chalcopyrite SnMgAs2 | MS1 | ΔEf -0.4 eV per atom
Al2AgCuSe2Te2 (space group P1, triclinic) | HISS | computed smallest valence-to-conduction band gap at the same k-point 2.631 eV
TiPdIn (space group Cmcm) | PBEsol | aggregate compressional wave velocity VP 4.558 km/s | polycrystalline shear wave velocity 2.095 km/s | Debye characteristic temperature from elastic data 274.0 K
HfSrP2O8 (space group P-3, trigonal) | PBEsol | elastic constant C13 35.19 GPa | elastic constant C33 93.49 GPa | elastic constant C44 48.71 GPa | ν (Hill average) 0.215 | aggregate compressional wave velocity VP 4.942 km/s | polycrystalline shear wave velocity 2.979 km/s
FeLiF4 (space group Cmmm, orthorhombic), +1.6% strain along [100], no Poisson relaxation | HSE06 | computed energy band gap 4.6 eV
PdBaP (space group P63/mmc, hexagonal) | PBEsol | Hill shear modulus 30.26 GPa | Hill-averaged Young's modulus 80.20 GPa | elastic constant C11 133.9 GPa | elastic constant C12 82.47 GPa | elastic constant C13 40.84 GPa | elastic constant C33 108.6 GPa
AlHg2CuS4 (space group I-42m, tetragonal) | r2SCAN | lowest zone-centre optic mode frequency (negative when imaginary) 41.67 cm⁻¹
Zn6TiMg2 (space group P6/mmm, hexagonal) | r²SCAN+D3(BJ)-ATM | average volume per atom 15 Å³/atom
ZnPdMgBa (space group Cm, monoclinic) | HSE06 | computed energy band gap 0.0 eV
IrAgNiCo (space group Pmm2, orthorhombic), ε_[010] = -0.5%, uniaxial | r2SCAN | net spin moment 0.9 μB per atom
MgHg2Zn3Te6 (space group P3m1), -1.2% uniaxial strain along [0001] | HSE06 | average volume per atom 32 Å³/atom
Cd4MgSeTe4 (space group Imm2, orthorhombic) | PBEsol | polycrystalline shear wave velocity 1.590 km/s | Debye characteristic temperature from elastic data 166.5 K
Al4Zn3La2Ag (space group P-4m2, tetragonal) | r2SCAN | computed energy band gap 0.0 eV
Ta3Ti (space group P4/nmm, tetragonal), at the lattice parameters of TiV3 | r2SCAN | N(E) within ~0.2 eV of EF 1.233 states/eV per atom
Ga5IrTa (space group P4/mmm, tetragonal), at the lattice parameters of ZrIrGa5 | r²SCAN+SOC | N(E) within ~0.2 eV of EF 0.384 states/eV per atom
AlIn2BAs4 (space group Amm2, orthorhombic), biaxially strained by +1.5% in the (001) plane | LDA | strain energy 3.051 meV per atom | mean biaxial stress (tension positive) 1.473 GPa